First-principles data

With r2SCAN+SOC, we obtain for a monoclinic IrTi4Zr(010) slab (space group C2/m, #12) (t_film = 6.7 Å) (remark: doubtful: it includes the strain energy of another functional's geometry) a surface energy σ of 2.0 J m-2.
With r2SCAN+D4+SOC, we obtain for a tetragonal GaBa(100) slab (space group I4/mmm, #139) (t_film = 7.3 Å) (remark: doubtful: it includes the strain energy of another functional's geometry) a surface energy σ of 0.7 J m-2.
With r²SCAN, we obtain for a trigonal AgRh2Sr6(11-20) slab (space group P-31m, #162) (t_film = 11.0 Å) a surface energy σ of 0.6 J m-2.
With HSE06, we obtain for a monoclinic Al3Cu8(100) slab (space group C2/m, #12) (t_film = 4.0 Å) (remark: doubtful: it includes the strain energy of another functional's geometry) a surface energy σ of 1.7 J m-2.
With PBEsol, we obtain for a tetragonal PdNbHf(100) slab (space group P4/nmm, #129) (t_film = 6.8 Å) a surface energy σ of 2.4 J m-2.
Calculations on a monoclinic SnCuBa(010) slab (space group C2/m, #12) (t_film = 8.7 Å) with N12 (remark: doubtful: it includes the strain energy of another functional's geometry) yield a surface energy σ of 0.8 J m-2.
With LDA, we obtain for an orthorhombic Ga5CrTi6(001) slab (space group Immm, #71) (t_film = 18.0 Å) (remark: doubtful: it includes the strain energy of another functional's geometry) a surface energy σ of 1.9 J m-2.
With HSE03, we obtain for a trigonal Pt2RhRu3(11-20) slab (space group P3m1, #156) (t_film = 5.4 Å) (remark: doubtful: it includes the strain energy of another functional's geometry) a surface energy σ of 2.9 J m-2.